Simulation summary

full-Heusler InMnCu₂ was studied in DFT (LDA), where its near-Fermi-level density of states (DOS, window half-width ≈ 0.4 eV) equals 0.384 states/eV per atom, its spin polarisation in the vicinity of the Fermi level equals -16.66 % and its maximum site-projected spin moment equals 3.480 μB. MnP-type palladium monosilicide was studied in rSCAN, where its near-Fermi-level density of states (DOS, window half-width ≈ 0.4 eV) equals 0.250 states/eV per atom. Within PBE+D3(BJ), Ge4S4Se3Te (P3m1) is found to have a near-Fermi-level density of states (DOS, window half-width ≈ 0.4 eV) of 0.302 states/eV per atom. TiTaW (Imma) was studied in DFT-PBEsol (remark: doubtful), where its near-Fermi-level density of states (DOS, window half-width ≈ 0.4 eV) equals 0.786 states/eV per atom. Pt₃Co₃Fe₂ (P-4m2, no. 115) was studied in DFT-r2SCAN, where its near-Fermi-level density of states (DOS, window half-width ≈ 0.4 eV) equals 0.643 states/eV per atom, its spin polarisation in the vicinity of the Fermi level equals -54.25 % and its maximum site-projected spin moment equals 3.287 μB. Within DFT-r2SCAN, CuNiCo (Imm2, no. 44) is found to have a near-Fermi-level density of states (DOS, window half-width ≈ 0.4 eV) of 0.873 states/eV per atom, a spin polarisation in the vicinity of the Fermi level of -67.88 % and a maximum site-projected spin moment of 1.953 μB. Within DFT-PBE, Pt₂SrBaAs₂ (P-3m1, no. 164) (1/1 superlattice) is found to have a near-Fermi-level density of states (DOS, window half-width ≈ 0.4 eV) of 0.548 states/eV per atom. Within PBE+D3(BJ), TaSeS (R3m, no. 160) (2/2 superlattice) is found to have a near-Fermi-level density of states (DOS, window half-width ≈ 0.4 eV) of 0.539 states/eV per atom. Within DFT-r2SCAN, AlGaCO (R3m) (2 + 2 superlattice) (remark: doubtful) is found to have a near-Fermi-level density of states (DOS, window half-width ≈ 0.4 eV) of 0.081 states/eV per atom. Within PBE+D3(BJ), Sn₂Ge₂S₄Se₃Te (P3m1, no. 156) (4/4 superlattice) is found to have a near-Fermi-level density of states (DOS, window half-width ≈ 0.4 eV) of 0.250 states/eV per atom. TaRuRhCo (Pmmm) was studied in rSCAN, where its near-Fermi-level density of states (DOS, window half-width ≈ 0.4 eV) equals 0.803 states/eV per atom. Within PW91, Zn₂AgAuMg₂ (P-6m2, no. 187) is found to have a near-Fermi-level density of states (DOS, window half-width ≈ 0.4 eV) of 0.279 states/eV per atom. TiSnS2TeSe (P3m1) (1 + 1 superlattice) was studied in PBE+D3(BJ), where its near-Fermi-level density of states (DOS, window half-width ≈ 0.4 eV) equals 0.205 states/eV per atom. Within SCAN, NiAs-type molybdenum mononitride (P6₃/mmc, no. 194) is found to have a near-Fermi-level density of states (DOS, window half-width ≈ 0.4 eV) of 0.467 states/eV per atom. Within DFT-r2SCAN, Ag2Cu2NiPdSn2 (Pm) (1 + 1 superlattice) is found to have a near-Fermi-level density of states (DOS, window half-width ≈ 0.4 eV) of 0.367 states/eV per atom. Within DFT-PBE, Al₂YSiGe (P3m1, no. 156) (3/3 superlattice) is found to have a near-Fermi-level density of states (DOS, window half-width ≈ 0.4 eV) of 0.291 states/eV per atom.